rev-vdW-DF2 gives atomic I adsorbed on Rh(111) precovered with 1.9 acac per nm² (1.57 nm² cell, acac: acetylacetonate) (remark: this method missed its lab check on clean surfaces; the clean surface's cell may differ in width) a change in adsorption energy relative to the clean surface (positive = weaker binding) of 0.02 eV.
rev-vdW-DF2 predicts that SiH3Cl(ads) on TaSi2(10-12) (Si-term., 3.9 N(CH3)2/nm² preadsorbed) (slab cell with a surface area of 1.53 nm²) (remark: this method missed its lab check on clean surfaces; a pose with a barely broken bond is lower; an adsorbed state may be short-lived; it may split as it lands; it binds differently on the clean surface) has a change in adsorption energy relative to the clean surface (positive = weaker binding) of 0.64 eV.
r2SCAN+rVV10//rev-vdW-DF2 predicts that MoCl5 adsorbed on Cl-precovered (7.4 nm⁻²) Si-terminated Mo3Si(110) (slab cell with a surface area of 1.35 nm²) (remark: the same calculation in rev-vdW-DF2 missed its lab check on clean surfaces; the layer rearranges into a higher form than its reference, and a lower one may exist; it may split as it lands; it binds differently on the clean surface) has a change in adsorption energy relative to the clean surface (positive = weaker binding) of 2.67 eV.
optB88-vdW//rev-vdW-DF2 gives CH2CH2OH on Ir(111) with 1.9 hfac nm⁻² preadsorbed (1.61 nm² cell, hfac: hexafluoroacetylacetonate) (remark: the same calculation in rev-vdW-DF2 missed its lab check on clean surfaces; the clean surface's cell may differ in width) a change in adsorption energy relative to the clean surface (positive = weaker binding) of -0.09 eV.
optB88-vdW//rev-vdW-DF2 predicts that Al(CH3CH(CH2)CH3)3 adsorbed on Al-terminated θ-CuAl2(001) precovered with 7.1 Cl per nm² (slab cell with a surface area of 1.83 nm²) (remark: the same calculation in rev-vdW-DF2 missed its lab check on clean surfaces; the surface itself rearranges; it may split as it lands; an adsorbed state may be short-lived; it binds differently on the clean surface) has a change in adsorption energy relative to the clean surface (positive = weaker binding) of -0.06 eV.
RPBE//rev-vdW-DF2 gives Ru(CH3C(CH)C(CH2)CH3) adsorbed on Ru/Si-terminated CsCl-type RuSi(110) precovered with 14.4 Si per nm² (slab cell with a surface area of 0.97 nm²) (remark: the same calculation in rev-vdW-DF2 missed its lab check on clean surfaces; the surface itself rearranges; an adsorbed state may be short-lived; it binds differently on the clean surface) a change in adsorption energy relative to the clean surface (positive = weaker binding) of -1.49 eV.
optB88-vdW//rev-vdW-DF2 predicts that SiH2I adsorbed on Si-terminated IrSi(011) (axes b < a < c) precovered with 2.5 CH2CHCH2 per nm² (1.57 nm² cell) (remark: the same calculation in rev-vdW-DF2 missed its lab check on clean surfaces; an adsorbed state may be short-lived) has a change in adsorption energy relative to the clean surface (positive = weaker binding) of 0.01 eV.
rev-vdW-DF2 gives CH3N(CH3)CH2C(CH3)O adsorbed on Al/Ni-terminated NiAl(110) precovered with 2.4 dmap per nm² (1.64 nm² cell, dmap: 1-dimethylamino-2-propoxide) (remark: this method missed its lab check on clean surfaces; the layer has a lower arrangement that the search missed; the clean surface's cell may differ in width; it binds differently on the clean surface) a change in adsorption energy relative to the clean surface (positive = weaker binding) of 1.10 eV.
RPBE//rev-vdW-DF2 gives NH3 adsorbed on the MeCp-precovered Ru(0001) surface (1.9 MeCp/nm²) (slab cell with a surface area of 1.59 nm²) (remark: the same calculation in rev-vdW-DF2 missed its lab check on clean surfaces; the clean surface's cell may differ in width) a change in adsorption energy relative to the clean surface (positive = weaker binding) of 0.36 eV.
rev-vdW-DF2 predicts that Ni(CH2CHCH2)Cp adsorbed on Ni/Si-terminated NiSi(111) precovered with 1.7 CH2CHCH2 per nm² (1.16 nm² cell) (remark: this method missed its lab check on clean surfaces; it binds differently on the clean surface) has a change in adsorption energy relative to the clean surface (positive = weaker binding) of 0.06 eV.
optB88-vdW//rev-vdW-DF2 gives the RhCl(CO)2 adsorbate on the RhAl(110) slab with mixed Al–Rh termination and a pre-existing adlayer of 4.0 C2H5 units per nm² (slab cell with a surface area of 1.01 nm²) (remark: the same calculation in rev-vdW-DF2 missed its lab check on clean surfaces; an adsorbed state may be short-lived; it may split as it lands) a change in adsorption energy relative to the clean surface (positive = weaker binding) of 0.28 eV.
RPBE//rev-vdW-DF2 gives Sc(Me-amd)3 adsorbed on Al/Sc-terminated Al3Sc(111) precovered with 6.9 CH3 per nm² (2.03 nm² cell, Me-amd: N,N'-dimethylacetamidinate) (remark: the same calculation in rev-vdW-DF2 missed its lab check on clean surfaces; it binds differently on the clean surface) a change in adsorption energy relative to the clean surface (positive = weaker binding) of 0.70 eV.